Computed values

formula, space group, functional, max abs(m) in Ag atomic spheres [μ_B]
AgBi6O4(PO4)4, P-1, hybrid DFT (HSE06), 0.53